{"formula": "BaPd2CTe", "sg": "P4mm", "case": "on the lattice of BaPd2CSe", "xc": "DFT-PBE", "electronic DOS in a window of about ±0.2 eV centered on the Fermi energy [states/eV per atom]": 0.390}
{"formula": "trigonal platinum dibismuthide", "sg": "P31m, #157", "case": "-2% biaxial strain parallel to (0001)", "xc": "WC", "electronic DOS in a window of about ±0.2 eV centered on the Fermi energy [states/eV per atom]": 0.353}